Calculated properties

α-gallium oxyhydroxide was studied in r2SCAN, where its avg. Bader vol. (Ga) equals 7.0 Å^3, its avg. Bader vol. (O) equals 12.2 Å^3 and its avg. Bader vol. (H) equals 1.4 Å^3.